DFT results

Q: What does DFT-r2SCAN give for a-Ge₃₉Si₁₀S₅₁ (remark: a learned potential made the glass)?
A: The static relative permittivity is 14.946.

Task: estimate the DFT-r2SCAN result for a-B₆₆H₃₄ (mass density 1.306 g cm⁻³) (remark: a learned potential made the glass).
Answer: static relative permittivity 6.635

Q: What does DFT-r2SCAN give for amorphous 51.5Ta₂O₅·48.5ZrO₂ (remark: a learned potential made the glass)?
A: The static relative permittivity is 19.951.

Task: estimate the DFT-r2SCAN result for amorphous 64HfO₂·36BaO (remark: a learned potential made the glass).
Answer: static relative permittivity 17.468

Task: estimate the DFT-r2SCAN result for amorphous 43.9Al₂O₃·56.1TiO₂ (remark: a learned potential made the glass).
Answer: static relative permittivity 15.402

Q: What does DFT-r2SCAN give for a-Si₀.₈₅Al₀.₀₉B₀.₀₆O₀.₅₅₈N₀.₉₁₁ (remark: a learned potential made the glass)?
A: The static relative permittivity is 7.013.

Q: What does DFT-r2SCAN give for amorphous Hf59Si41 oxide (remark: a learned potential made the glass)?
A: The static relative permittivity is 11.457.

Q: What does DFT-r2SCAN give for amorphous 77TiO₂·23BaO (remark: a learned potential made the glass)?
A: The static relative permittivity is 23.208.